* Hf₂Ti₃N₄ (space group P3̄m1, trigonal), phosphorus-on-nitrogen substitution (site 2 of 2), 1 out of 16: r2SCAN density of states within about 0.4 eV of the Fermi energy 0.417 states/eV per atom